Calculations on trigonal RuAgRh2 in P3m1 with SevenNet-0 (machine-learned potential) yield a shear modulus (Hill average) of 43.42 GPa, a Young's modulus (Hill average) of 122.1 GPa, an elastic constant C11 of 298.3 GPa, an elastic constant C12 of 214.7 GPa, an elastic constant C13 of 160.6 GPa and an elastic constant C33 of 284.6 GPa.
With GGA-PBEsol, we obtain for tetragonal ordered CdTe0.5S0.5 in P-4m2 a shear modulus (Hill average) of 14.89 GPa, a Young's modulus (Hill average) of 40.65 GPa, a highest zone-centre vibration of the computed cell of 252.5 cm⁻¹, an energy of mixing from CdTe and CdS in the F-43m structure of 37.28 meV/atom, a Poisson's ratio (Hill average) of 0.365 and a longitudinal speed of sound in a polycrystal of 3.578 km/s.
With MACE-MPA-0 (machine-learned potential), we obtain for VWCN in P3m1 a shear modulus (Hill average) of 136.2 GPa, a Young's modulus (Hill average) of 360.9 GPa, an elastic constant C11 of 543.5 GPa, an elastic constant C12 of 247.1 GPa, an elastic constant C13 of 220.0 GPa and an elastic constant C33 of 630.2 GPa.
Calculations on rhombohedral zinc silicon nitride (ZnSiN2) in R-3m (under biaxial strain of +2% in the (11-20) plane) with GGA-PBEsol yield a shear modulus (Hill average) of 99.12 GPa, a Young's modulus (Hill average) of 258.1 GPa, an energy relative to the unstrained cell of 10.84 meV/atom, a mean in-plane stress, positive in tension of 10.73 GPa and a Poisson's ratio (Hill average) of 0.302.
With CHGNet 0.3.0 (machine-learned potential), we obtain for cubic K2NaScF6 in Fm-3m (using the K2NaAlF6 cell parameters) a shear modulus (Hill average) of 31.55 GPa, a Young's modulus (Hill average) of 83.62 GPa, an elastic constant C11 of 146.2 GPa, an elastic constant C12 of 46.58 GPa, an elastic constant C44 of 23.04 GPa and a Poisson's ratio (Hill average) of 0.325.
Calculations on rhombohedral ordered Sc0.5In0.5N in R-3m with PET-OMAD-S (machine-learned potential) yield a shear modulus (Hill average) of 102.8 GPa, a Young's modulus (Hill average) of 258.6 GPa, an elastic constant C11 of 353.4 GPa, an elastic constant C12 of 110.0 GPa, an elastic constant C13 of 87.65 GPa and an elastic constant C33 of 328.9 GPa.
Calculations on delafossite silver indium oxide with GGA-PBEsol yield a shear modulus (Hill average) of 31.60 GPa, a Young's modulus (Hill average) of 87.44 GPa, an elastic constant C11 of 172.7 GPa, an elastic constant C12 of 73.93 GPa and an elastic constant C13 of 90.45 GPa.
With GGA-PBEsol, we obtain for B1 lithium bromide (at 5 gigapascals) a shear modulus (Hill average) of 29.29 GPa, a Young's modulus (Hill average) of 73.39 GPa, an elastic constant C11 of 96.95 GPa, an elastic constant C12 of 25.75 GPa and an elastic constant C44 of 25.70 GPa. Measurements on LiBr (Fm-3m) at ambient pressure find a C44 of 19.1 GPa (single crystal, 298 K). Measurements on LiBr (NaCl structure, Fm-3m) at ambient pressure find a shear modulus of 15.02 GPa (polycrystal, 298 K, Voigt-Reuss-Hill average of single-crystal constants, from single-crystal elastic constants) and a Young's modulus of 37.67 GPa (polycrystal, 298 K, Voigt-Reuss-Hill average of single-crystal constants, from single-crystal elastic constants). Measurements on LiBr (rock salt, Fm-3m) at ambient pressure find a C12 of 18.8 GPa (single crystal). Measurements on LiBr (rocksalt, Fm-3m) at ambient pressure find a C11 of 39.4 GPa.
With PET-OMat-S+D3(BJ) (machine-learned potential), we obtain for cubic ordered AlAs0.25P0.75 in P-43m a shear modulus (Hill average) of 45.05 GPa, a Young's modulus (Hill average) of 114.7 GPa, a highest zone-centre vibration of the computed cell of 431.9 cm⁻¹, an energy of mixing from AlP and AlAs in the F-43m structure of 4.165 meV/atom, a Poisson's ratio (Hill average) of 0.273 and a Vickers hardness (empirical estimate) of 6.803 GPa.
With PET-OMAD-S (machine-learned potential), we obtain for B2 ZrRu in Pm-3m a shear modulus (Hill average) of 77.20 GPa, a Young's modulus (Hill average) of 203.2 GPa, an elastic constant C11 of 331.9 GPa, an elastic constant C12 of 109.8 GPa, an elastic constant C44 of 60.30 GPa and a Poisson's ratio (Hill average) of 0.316.
Calculations on cubic ordered Mg2Sn0.25Ge0.75 in Pm-3m with PET-OMAD-S (machine-learned potential) yield a shear modulus (Hill average) of 31.61 GPa, a Young's modulus (Hill average) of 77.55 GPa, a highest zone-centre vibration of the computed cell of 307.2 cm⁻¹, an energy of mixing from Mg2Ge and Mg2Sn in the Fm-3m structure of 11.73 meV/atom, a Poisson's ratio (Hill average) of 0.227 and a longitudinal speed of sound in a polycrystal of 5.227 km/s.
Calculations on Sn3PbTe4 in Pm-3m with GGA-PBEsol yield a shear modulus (Hill average) of 30.23 GPa, a Young's modulus (Hill average) of 74.87 GPa, a highest zone-centre vibration of the computed cell of 96.27 cm⁻¹, an energy of mixing from PbTe and SnTe in the Fm-3m structure of 5.412 meV/atom, a Poisson's ratio (Hill average) of 0.238 and a longitudinal speed of sound in a polycrystal of 3.524 km/s.